B2 RuTi by PBE -> electronic DOS in a window of about ±0.2 eV centered on the Fermi energy 0.257 states/eV per atom, average v_F 7.056 10⁵ m/s
ordered Ta0.5Nb0.5Ga3 (#123), +3% (001) biaxial strain, out-of-plane dimension fixed by r2SCAN -> electronic DOS in a window of about ±0.2 eV centered on the Fermi energy 0.153 states/eV per atom, E(ε) − E(0) 28.30 meV atom⁻¹, average in-plane stress (tensile positive) 9.296 GPa
AgHoS2 (#141), in the HoAgSe2 lattice by PBEsol (remark: doubtful) -> electronic DOS in a window of about ±0.2 eV centered on the Fermi energy 0.707 states/eV per atom, spin polarisation in the vicinity of the Fermi level -79.74 %
B4N3As (P3m1) by LDA -> electronic DOS in a window of about ±0.2 eV centered on the Fermi energy 0.149 states/eV per atom
Bi2CaPd4Zr (#166) by vdW-DF-cx -> electronic DOS in a window of about ±0.2 eV centered on the Fermi energy 0.243 states/eV per atom
Ag2CuSn (#6) by PBEsol -> electronic DOS in a window of about ±0.2 eV centered on the Fermi energy 0.278 states/eV per atom
GeSi2C2Sn (Cm), +0.5% uniaxial strain along [010] by SCAN -> electronic DOS in a window of about ±0.2 eV centered on the Fermi energy 0.043 states/eV per atom
CrWN2 (Pmm2), +1% uniaxial strain along [010] by PBEsol -> electronic DOS in a window of about ±0.2 eV centered on the Fermi energy 0.622 states/eV per atom, average v_F 3.401 10⁵ m/s, E(ε) − E(0) 1.721 meV atom⁻¹, σ (uniaxial, tension positive) 6.160 GPa
CrB-type CuZr, (100)-plane biaxial strain: -3% by rev-vdW-DF2 -> electronic DOS in a window of about ±0.2 eV centered on the Fermi energy 1.042 states/eV per atom, average v_F 2.505 10⁵ m/s, average in-plane stress (tensile positive) -4.455 GPa
MnO6Sr2V (#25), in the Ba2MnVO6 lattice by PBE -> electronic DOS in a window of about ±0.2 eV centered on the Fermi energy 0.204 states/eV per atom, spin polarisation in the vicinity of the Fermi level 14.56 %, largest atomic spin magnetic moment 3.292 Bohr magnetons
CoNiSi2 (Pmn21) by LDA -> electronic DOS in a window of about ±0.2 eV centered on the Fermi energy 0.322 states/eV per atom
NbO4Ru (#65), (001)-plane biaxial strain: +1% by PBE -> electronic DOS in a window of about ±0.2 eV centered on the Fermi energy 0.700 states/eV per atom, spin polarisation in the vicinity of the Fermi level -41.12 %, largest atomic spin magnetic moment 0.563 Bohr magnetons, E(ε) − E(0) 0.816 meV atom⁻¹, average in-plane stress (tensile positive) 1.461 GPa